Computed values

1. RuPt4 intermetallic, (001) film, about 14 Å thick ({110} on the underlying cubic axes): DFT (PBEsol) WF 5.0 eV
2. orthorhombic Sb2Se3 in Pnma, sheet, 2 layers: PBE0@PBE theoretical Eg 1.8 eV [experimental value: bulk Sb2Se3 (orthorhombic, Pnma): band gap = 1.2 eV]
3. SnSi2O6 in C2/c, (001) surface, 5.1 Å film: DFT (PBEsol) E_vac − E_CBM 5.2 eV
4. rhombohedral MoSeTe in R3m, rhombohedral: PBE+D3(BJ) lattice constant a 3.393 Å, lattice parameter c 19.63 Å, ρ 7.697 g/cc, mean nearest-neighbour distance 2.596 Å, mean interlayer distance 6.545 Å
5. rhombohedral cadmium mercury zinc sulfide CdHgZn3S5(11-20) surface in R3m, rhombohedral, 7.8 Å film: DFT (PBEsol) E_vac − E_VBM 6.0 eV
6. CdMgZn4O6 in R3: DFT (PBEsol) formation energy -1.6 eV per atom
7. tetragonal MgAl2 intermetallic in I4/mmm, tetragonal, neutral missing Al atom, 27-atom cell: r2SCAN meta-GGA average outward movement of the atoms coordinating the defect site -0.018 Å, maximum host-atom displacement 0.090 Å
8. trigonal ordered InAs0.5P0.5(11-20) surface in P3m1, trigonal, 8.4 Å film: r2SCAN meta-GGA E_vac − E_CBM 3.9 eV
9. monoclinic LiAsSe2(110) surface in C2/m, monoclinic, 10.8 Å film: r2SCAN meta-GGA (remark: doubtful: the cells may differ in a second way, such as a distortion that only some of them made, so their differences needn't come from the stated change) E_vac − E_VBM 5.4 eV
10. orthorhombic ordered Cd0.5Zn0.5As2 in F222, orthorhombic, P replacing As, 1 in 16: r2SCAN meta-GGA lattice constant a 4.535 Å, unit cell dimension b 10.80 Å, lattice parameter c 11.35 Å, average nearest-neighbor distance at the 4-coordinate dopant site 2.438 Å, lattice volume change on a per-atom basis -0.851 %
11. trigonal SnSi5C3Ge3 in P3m1, trigonal, Bi replacing Ge (site 3 of 3), 1 in 9: DFT (PBE) mean density of states in a window of roughly ±0.4 eV centred on EF 0.150 states/eV per atom
12. GeSiO4 in Cmmm, (010) surface, 9.2 Å film: DFT (PBEsol) E_vac − E_VBM 7.6 eV
13. monoclinic In2Al2BAs5(010) surface in Cm, monoclinic, 7.9 Å film: DFT-LDA E_vac − E_CBM 4.4 eV
14. Pb2ZrTiO6 in P4mm: GW (G0W0@PBEsol) theoretical Eg 3.6 eV
15. tetragonal scandium indium nitride Sc2InN3 in I4/mmm, tetragonal: mBJ theoretical maximum gap around the Fermi energy 1.472 eV, theoretical energy separation between the highest filled and lowest empty states 1.472 eV
16. monoclinic magnesium zinc cadmium selenide MgZnCd8Se10 in Pm, monoclinic: DFT (PBEsol) theoretical Eg 0.5 eV
17. InGaPAs, (11-20) film, about 8 Å thick (on the ordered crystal's own axes), with Sb for the outermost As: HSE06@PBE E_vac − E_VBM 5.3 eV
18. orthorhombic tungsten iridium oxide WIrO4(010) surface in Cmmm, orthorhombic, 10.0 Å film: r2SCAN meta-GGA theoretical Eg 0.0 eV
19. rock salt thorium nitride in Fm-3m, cubic, Cl replacing N, 1 in 16: PBEsol+SOC (remark: doubtful: it includes the strain energy of another functional's geometry) ΔE_sub 1.3 eV
20. BiSb3Se4Te2 in Pm: PBE+D3(BJ) (remark: doubtful: the gap is so narrow that the bands may be inverted) hole conductivity effective mass (directional harmonic mean) 0.114 mₑ
21. B2 YCu(110) surface, 14.7 Å film: WC theoretical Eg 0.0 eV [experimental value: bulk YCu (B2 (CsCl type), Pm-3m): band gap = 0 eV (a metal, no gap)]
22. chalcopyrite silver gallium disulfide(110) surface, 8.0 Å film: revPBE E_vac − E_VBM 5.8 eV
23. Sb2SeTe2 in R3m, sheet, 1 layer: optB88-vdW formation energy -0.1 eV per atom
24. monoclinic vanadium molybdenum sulfide VMo3S8 in Pm, monoclinic: vdW-DF-cx (remark: doubtful: it includes the strain energy of another functional's geometry) formation energy -0.9 eV per atom